Calculated properties

formula & symmetry & theory & remark & result \\
\hline
GaCsF$_4$ & P4/mmm & r2SCAN meta-GGA & - & energy above hull 0.0 meV/atom; cohesive energy 4.20 eV/atom; density 4.76 g/cm³ \\
ZnBeTe2 & Pna21 & r2SCAN+rVV10 & - & energy above hull 10 meV/atom; cohesive energy 3.13 eV/atom; density 5.46 g/cm³; formation energy with spin-orbit coupling -0.477 eV/atom \\
Pm$_2$CeCs$_2$Se$_6$ & C2/m & r2SCAN+rVV10 & 4f levels left out & energy above hull 29 meV/atom; density 4.90 g/cm³ \\
Cr$_2$GaNa$_3$S$_6$ & C2/m & r2SCAN meta-GGA & - & energy above hull 39 meV/atom; cohesive energy 3.75 eV/atom; density 3.33 g/cm³ \\